## bcc W Σ3 (111)[1-10] symmetric tilt GB with Cl at the boundary, solute coverage 1.44 atoms/nm²
DFT-r2SCAN results
remark: this method missed its lab check
minimum segregation energy over all sites, relative to the most stable bulk W site (negative if bound): -2.49 eV